Calculated properties

MoWN2 in C2/m, -0.5% uniaxial strain along [010]
functional: revPBE
calculated energy band gap: 0.00 eV